Simulation summary

* Gd2Ti2O7 (space group Fd-3m), P substituting for O (next to 4 Gd), 1 in 28: r2SCAN meta-GGA total spin magnetic moment of the cell 57 μ_B, maximum spin magnetic moment on a single atom 6.928 μ_B
* half-Heusler NbIrGe, neutral Ge on the Nb site (GeNb), supercell size: 24 atoms: r2SCAN meta-GGA total spin magnetic moment of the cell 0.901 μ_B, maximum spin magnetic moment on a single atom 0.058 μ_B
* FeBi2O6 (space group P42/mnm), Sn substituting for Bi, 1 in 8: HSE06 hybrid DFT total spin magnetic moment of the cell 9.339 μ_B, maximum spin magnetic moment on a single atom 3.769 μ_B
* RbK2Bi (space group P-6m2), Ba incorporated on the K sublattice (BaK) (next to 3 Bi and 6 K), site fraction 1/12: r²SCAN+D3(BJ) (remark: doubtful: the moment doesn't fit the electron count, so bands are partly filled on this k-mesh) total spin magnetic moment of the cell 0.750 μ_B, maximum spin magnetic moment on a single atom 0.123 μ_B
* K3PtH5 (space group P4/mbm), Li incorporated on the Pt sublattice (LiPt), site fraction 1/4: DFT (PBEsol) total spin magnetic moment of the cell 0.999 μ_B, maximum spin magnetic moment on a single atom 0.094 μ_B
* lanthanum yttriate (space group P-6m2), neutral vacant Y site (VY), supercell size: 45 atoms: DFT (PBEsol) (remark: doubtful: the moment doesn't fit the electron count, so bands are partly filled on this k-mesh) total spin magnetic moment of the cell 2.86 μ_B, maximum spin magnetic moment on a single atom 0.135 μ_B
* HfSn2S3Se3 (space group P3m1), Sb incorporated on the S sublattice (SbS) (site 2 of 3), site fraction 1/12: rMS-RPBEl (remark: doubtful: the moment doesn't fit the electron count, so bands are partly filled on this k-mesh) total spin magnetic moment of the cell 0.778 μ_B, maximum spin magnetic moment on a single atom 0.132 μ_B
* Ta2VO6 (space group P42/mnm), Te substituting for Ta, 25% Te: DFT-LDA (remark: not the ground state) total spin magnetic moment of the cell 5 μ_B, maximum spin magnetic moment on a single atom 2.044 μ_B
* Ga3Al4P6As (space group Cm), neutral vacant Ga site (VGa) (site 1 of 3), supercell size: 28 atoms: PBEsol+D3 (remark: doubtful: the moment doesn't fit the electron count, so bands are partly filled on this k-mesh) total spin magnetic moment of the cell 1.268 μ_B, maximum spin magnetic moment on a single atom 0.397 μ_B
* Fr4TlF5 (space group I4), O incorporated on the F sublattice (OF) (5-fold site), site fraction 1/15: r²SCAN+rVV10 total spin magnetic moment of the cell 1 μ_B, maximum spin magnetic moment on a single atom 0.489 μ_B
* La2Cu2O5 (space group Pbam), Gd incorporated on the La sublattice (GdLa), site fraction 1/8: DFT (PBEsol) (remark: doubtful) total spin magnetic moment of the cell 5.837 μ_B
* 2H-gallium monoarsenide, Hf incorporated on the Ga sublattice (HfGa), doped with 4.17% hafnium: HSE06 hybrid DFT (remark: doubtful) total spin magnetic moment of the cell 0.500 μ_B, maximum spin magnetic moment on a single atom 0.141 μ_B
* GaAl5As5Sb (space group Pm), neutral As vacancy (site 4 of 5), 48-atom cell: BEEF-vdW total spin magnetic moment of the cell 0.995 μ_B, maximum spin magnetic moment on a single atom 0.052 μ_B
* beryllium monoxide (space group Pm-3n), N incorporated on the O sublattice (NO), site fraction 1/24: r2SCAN meta-GGA total spin magnetic moment of the cell 1 μ_B, maximum spin magnetic moment on a single atom 0.508 μ_B
* alpha-silver aluminium oxide, vanadium incorporated on the Ag sublattice, site fraction 1/7: optB88-vdW+U+SOC total spin magnetic moment of the cell 2 μ_B, maximum spin magnetic moment on a single atom 2.011 μ_B, largest absolute orbital contribution to an atom's magnetic moment 0.006 μ_B
* Li2MnBr4 (space group Cmmm), Zn substituting for Li, 1 in 8: r2SCAN meta-GGA (remark: doubtful) total spin magnetic moment of the cell 19 μ_B
* HfO2 (space group Pca21), W substituting for Hf, 1 in 8: DFT-LDA total spin magnetic moment of the cell 2 μ_B, maximum spin magnetic moment on a single atom 1.362 μ_B
* triclinic CaGe2O5, Ag incorporated on the Ge sublattice (AgGe) (site 3 of 3), site fraction 1/8: DFT-LDA total spin magnetic moment of the cell 1 μ_B, maximum spin magnetic moment on a single atom 0.644 μ_B
* CaO (space group P63/mmc), P substituting for O, 1 in 16: TASK total spin magnetic moment of the cell 1 μ_B, maximum spin magnetic moment on a single atom 0.315 μ_B
* Li2HgBr4 (space group P-42m), neutral vacant Br site (VBr), supercell size: 28 atoms: rMGGAC total spin magnetic moment of the cell 1 μ_B, maximum spin magnetic moment on a single atom 0.352 μ_B
* Cr2TiO4 (space group Fddd), neutral O interstitial (O_i), supercell size: 28 atoms: r²SCAN+rVV10 (remark: doubtful: it relaxed to a cell whose proportions differ from the given one's by over 8%) total spin magnetic moment of the cell 0.000 μ_B, maximum spin magnetic moment on a single atom 3.098 μ_B
* Ti2Cl3I3 (space group Amm2), Pb incorporated on the Ti sublattice (PbTi), site fraction 1/8: SOGGA (remark: doubtful: the moment doesn't fit the electron count, so bands are partly filled on this k-mesh) total spin magnetic moment of the cell 2.499 μ_B, maximum spin magnetic moment on a single atom 0.687 μ_B
* KLi2LuSb2 (space group P-3m1), Ti incorporated on the Lu sublattice (TiLu), site fraction 1/4: optB88-vdW (remark: doubtful: the moment doesn't fit the electron count, so bands are partly filled on this k-mesh) total spin magnetic moment of the cell 1.115 μ_B, maximum spin magnetic moment on a single atom 1.094 μ_B
* Cu2O (space group Pn-3m), Ru substituting for Cu, 1 in 16: DFT-LDA (remark: doubtful: the moment doesn't fit the electron count, so bands are partly filled on this k-mesh) total spin magnetic moment of the cell 2.567 μ_B, maximum spin magnetic moment on a single atom 1.520 μ_B